First-principles data

GGA-PBE run on BiCuCe [F4̄3m], keeping the CePdBi lattice finished: magnetic moment = 0.31 μB/atom
HSE run on chromium orthoniobate [Cmmm], keeping the VNbO₄ lattice finished: magnetic moment = 0.50 μB/atom
r²SCAN run on antiperovskite AlGd₃C, (001)-plane biaxial strain: -0.5% finished: magnetic moment = 4.25 μB/atom
WC run on TaCrTe₄, sheet finished: magnetic moment = 0.44 μB/atom
r²SCAN run on ordered WVSe₀.₅Te₃.₅ [P3m1] finished: magnetic moment = 0.17 μB/atom
PBE+D3(BJ) run on VTiS₂Te₂ [P3m1] finished: magnetic moment = 0.07 μB/atom
PBE+U run on V₂BaO₅ [C2] finished: magnetic moment = 0.00 μB/atom
GGA-PBEsol run on Cu₅Co₃Ru₂ [P6̄m2] finished: magnetic moment = 0.36 μB/atom